Simulation summary

Calculations on Pb3SnS4 (R-3m) with DFT (r2SCAN) yield a lattice constant a of 4.196 Å, a lattice constant c of 41.13 Å, a density of 6.899 g/cm³, a mean distance to the nearest neighbour of 2.958 Å, a shortest distance from Pb to its first shell of neighbours of 2.980 Å and a longest distance from Pb to its first shell of neighbours of 2.987 Å. Calculations on Pt3Zn (I4/mmm) with r²SCAN-L yield a formation energy of -0.27 eV/atom.